First-principles data

At the PBEsol ΔSCF on r2SCAN+rVV10 geometries level, a C atom (in C6H5S; bonded to H and 2 C, and to O of the surface) of reacted PhSH (split into C6H5S (on O and Ru) and H (on Ru)) on O-precovered Ru(0001) (0.25 ML, hcp sites, 2×2) (surface coverage 0.99 nm⁻²) (remark: not checked against measurements; other products may be lower) shows a core-level C 1s binding-energy shift (relative to C bonded to H and 2 C in gaseous PhSH, C-C 1.39 to 1.40 Å, after adding the adsorbate-free surface's work function) of 0.64 eV.
At the LAK on r2SCAN geometries level, an In atom (bonded to 6 O; 3.35 Å from the defect) at interstitial H (charge +1; as a hydroxyl; nearest metals Zn at 2.4 Å, Ga at 2.5 Å, Zn at 2.5 Å, In at 2.9 Å and In at 3.1 Å) in a-In–Ga–Zn–O with cation ratio In:Ga:Zn = 3:2:1 (remark: such values missed their lab check, which had only other elements; a learned potential made the glass) shows a quadrupole coupling C_Q of ¹¹⁵In of 116 MHz.
At the r2SCAN ΔSCF level, Si on Al's site next to interstitial H in zinc-blende AlAs in F-43m (charge 0, atom: As with 1 Si at 2.39 Å and 3 Al at 2.47 Å, 2.4 Å from the defect) (remark: such values missed their lab check; one k-point can split like atoms by about 0.3 eV) shows a core-level As 3d binding-energy shift (relative to the perfect crystal) of 0.24 eV, an initial-state part of the As 3d shift (relative to the perfect crystal) of 0.32 eV and a final-state (screening) part of the As 3d shift (relative to the perfect crystal) of -0.08 eV.
At the r2SCAN+rVV10 level, a short-circuited stack of SrO-ended SrRuO3(001) bottom electrode, tetragonal P4mm PbTiO3 (001) film and SrO-ended SrMoO3(001) top electrode (17 cation planes thick, ending in TiO2, cubic perovskite SrRuO3 and cubic perovskite SrMoO3 strained to fit the film, abrupt single-domain model, polarized away from the top interface, reached by spontaneous reversal from the opposite polarity, planes counted from the interface that the polarization points away from) (remark: not checked against measurements) shows a density of states at the Fermi level in cation plane 7 of 1.9e-06 per eV per cation, a density of states at the Fermi level in cation plane 8 of 1.3e-05 per eV per cation, a density of states at the Fermi level in cation plane 9 of 7.7e-05 per eV per cation, a density of states at the Fermi level in cation plane 10 of 0.00011 per eV per cation, a density of states at the Fermi level in cation plane 11 of 0.0055 per eV per cation and a density of states at the Fermi level in cation plane 12 of 0.00084 per eV per cation.
According to LAK on r2SCAN geometries, an O atom (bonded to 4 Zn; 2.76 Å from the defect) at an O vacancy with one H 4.0 Å away (charge -1; as H on metal; the missing O was bonded to 4 Zn; the metals nearest to the vacant site are In at 1.9 Å, Zn at 2.0 Å, Zn at 2.0 Å, Zn at 2.0 Å and In at 3.2 Å) in amorphous In-Zn oxide (In:Zn = 1:5) (remark: such values missed their lab check; a learned potential made the glass; it may ionize in a larger cell; metals trap two of the electrons, and in HSE06 such forms are almost never as stable as charge +1) has a quadrupole coupling C_Q of ¹⁷O of -2.06 MHz.
At the RPBE//r2SCAN+rVV10 level, m-WO3(001), clean before modification, with 5.5 O nm⁻² converted to 2 Br each (1.08 nm² supercell) (remark: a rebuilt layer, which a real surface needn't reach) shows a shift of the vacuum level from the unmodified surface (against the potential deep in the slab) of -0.03 eV.
At the RPBE//rev-vdW-DF2 level, the decomposition of adsorbed Rh(acac)3 to adsorbed Rh(acac)2 and adsorbed acetylacetonate on the rhodium (211) surface precovered with 11.2 boron atoms per square nanometer (1.78 nm² cell, acac: acetylacetonate) (remark: DFT didn't follow the whole path) shows an energy of the transition state relative to the gas-phase reactant of 2.56 eV.
According to r2SCAN ΔSCF, a sulfur divacancy in zinc-blende ZnS in F-43m (charge -2, atom: S with 4 Zn at 2.30 to 2.86 Å, 3.6 Å from the defect) (remark: such values missed their lab check, which had only other elements) has a core-level S 2p binding-energy shift (relative to the perfect crystal) of -1.09 eV, an initial-state part of the S 2p shift (relative to the perfect crystal) of -1.00 eV and a final-state (screening) part of the S 2p shift (relative to the perfect crystal) of -0.09 eV.
According to r²SCAN, an O atom (bonded to 4 In; 3.16 Å from the defect) at interstitial H (charge -1; as a hydroxyl; nearest metals Zn at 2.4 Å, Zn at 2.6 Å, In at 2.7 Å, In at 2.8 Å and In at 2.8 Å) in amorphous ternary oxide containing indium and zinc in a mole ratio of 2 to 1 (remark: such values missed their lab check; a learned potential made the glass; it may ionize in a larger cell; metals trap two of the electrons, and in HSE06 such forms are almost never as stable as charge +1) has a quadrupole coupling C_Q of ¹⁷O of -2.43 MHz and a field-gradient asymmetry η of 0.35.
At the r2SCAN+rVV10 level, polar orthorhombic HfO2 (space group 29) with cation-site Lu at 6.25% and compensating O vacancies on 1.56% of the O sublattice (Hf30Lu2O63 SQS supercell, one configuration, matched to the polar phase's (111) plane at +2% biaxial strain, own lowest-energy orientation) shows a mean Bader charge of Lu of 2.21 e, a mean Bader charge of Hf of 2.73 e and a mean Bader charge of O of -1.37 e.
At the r2SCAN+rVV10 level, an unsupported (-111) nanosheet comprising 8 cationic layers of m-Hf0.5Zr0.5O2 (P21/c) (alternating Hf/Zr layers, 4 substitution(s) of 2 F for one O per 44 Å² cell on each side) (remark: not checked against measurements; the k-mesh can miss a band edge) shows an electron affinity (from the bulk band edge, mean of both faces) of 5.33 eV.
According to HSE06, Cu substituting for Zr in monoclinic ZrO2 in P2_1/c (remark: a further charge may be stable; this method missed its lab check) has a highest stable charge of 2 e.